Calculated properties

r2SCAN with HSE06 band edges gives N on O's site in Ba2YTaO6 [Fm-3m] (remark: further charges may be stable; The perfect crystal gains by a distortion that a defect or a carrier set off in another calculation, so it is probably unstable at 0 K, and these numbers are for the undistorted form) a (+3/+2) triple donor level above the valence band of 0.79 eV.
G₀W₀@PBE gives V4Ba2Te3O18 [C2/c] (on the r2SCAN structure) a calculated Eg of 4.7 eV.
r2SCAN + spin-orbit coupling predicts that RhMn2Cr [P4/mmm] has a Cr orbital magnetic moment (spin quantization axis along c) of -0.006 μB, a Mn orbital magnetic moment (spin quantization axis along c) of 0.013 μB, a Rh orbital magnetic moment (spin quantization axis along c) of 0.035 μB, an orbital magnetic moment of chromium with spins along the a axis of -0.012 μB, an orbital magnetic moment of manganese with spins along the a axis of 0.013 μB and an orbital magnetic moment of rhodium with spins along the a axis of 0.033 μB.
r2SCAN gives Cr8Co3NiS16 [Pmm2] a net spin moment of 0.5 μ_B/atom.
r2SCAN+rVV10 with HSE06 band edges gives a film of 6H SiC (0001)B on GdVO4 (110) (remark: 4f levels left out) a ΔEv (SiC relative to GdVO4) of 3.12 eV and a ΔEc (SiC relative to GdVO4) of 1.57 eV.
r2SCAN+rVV10 gives AuSH [Aem2] an electric field gradient Vzz at Au of -49.1 ×10²¹ V/m², an Au quadrupolar asymmetry parameter ηQ of 0.21, a modulus of the gold nuclear quadrupole coupling e²Qq/h of 650 MHz and a highest ν_NQR(Au) of 327 MHz.
r2SCAN predicts that Al6Cd4O12S [I-43m] (at 600 K) has a κL of 4.3 W m-1 K-1, a lattice thermal conductivity κl in the absence of isotopic disorder of 4.3 W m-1 K-1, a phonon thermal conductivity for a grain size of 100 nm of 2.6 W m-1 K-1, a thermal diffusivity due to phonons of 1.7 mm²/s and a Cv-weighted anharmonic phonon linewidth as % of frequency of 2.7.
r2SCAN gives PtRu4Sc5 [P4/mmm] an electric field gradient Vzz at Pt of -14.3 ×10²¹ V/m² and a Pt quadrupolar asymmetry parameter ηQ of 0.00.
r2SCAN+rVV10 shifted to the HSE06 gap gives ZnK3RbSb2 [P6_3/mmc] an α at 589 nm (direct transitions only) of 5.2 per μm.
r2SCAN gives amorphous Fe71B19Cr10 (remark: a learned potential made the glass) an elastic modulus of 140.503 GPa.
HSE06 + spin-orbit coupling gives Ag2TeSe2S [Cc] an undoped Seebeck coefficient at 600 K of -31 μV/K.
HSE06 gives a randomly substituted solid solution of Bi0.467As1.533Te3 [R-3m] an energy gap to the conduction band edge at the zone-boundary point k = (0.5, 0, 0.5) of 0.98 eV, a conduction band edge near k = (0.13, 0.13, 0) relative to the VBM of 1.00 eV and an energy gap to the conduction band edge at the zone-boundary point k = (0, 0.5, 1) of 1.21 eV.